Computed values

* hexagonal CuPdLa2Ge2 (P-6m2): DFT-r2SCAN imaginary part of the interband dielectric function at 0.5 eV 24, imaginary part of the interband dielectric function at 0.75 eV 43, imaginary part of the interband dielectric function at 1 eV 41, imaginary part of the interband dielectric function at 1.25 eV 30, imaginary part of the interband dielectric function at 1.5 eV 17, imaginary part of the interband dielectric function at 2 eV 8.6
* tetragonal Zn3RhY4 (P4/mmm): DFT-r2SCAN imaginary part of the interband dielectric function at 3 eV 12, imaginary part of the interband dielectric function at 5 eV 7.5
* hexagonal Nb3Bi2S6 (P63/mcm): DFT-r2SCAN imaginary part of the interband dielectric function at 0.5 eV 2.4, imaginary part of the interband dielectric function at 0.75 eV 5.5, imaginary part of the interband dielectric function at 1 eV 4.7, imaginary part of the interband dielectric function at 1.25 eV 8.2, imaginary part of the interband dielectric function at 1.5 eV 10, imaginary part of the interband dielectric function at 2 eV 11
* orthorhombic Cu2LiO3 (Pmmn): DFT-r2SCAN imaginary part of the interband dielectric function at 0.5 eV 6.7, imaginary part of the interband dielectric function at 0.75 eV 8.6, imaginary part of the interband dielectric function at 1 eV 1.0, imaginary part of the interband dielectric function at 1.25 eV 1.7, imaginary part of the interband dielectric function at 1.5 eV 5.0, imaginary part of the interband dielectric function at 2 eV 8.7